| compound | symmetry | case | method | result |
|---|---|---|---|---|
| Sn5STe4 | Imm2 | cell parameters taken from Ge5STe4 | r2SCAN | mean NN distance 2.892 Å; average distance from the Sn site to the atoms in its nearest-neighbour shell 2.987 Å |
| Hf5Rh | C2/m | on the lattice of Ta5Rh | r2SCAN | mean NN distance 2.725 Å; average distance from the Hf site to the atoms in its nearest-neighbour shell 2.996 Å |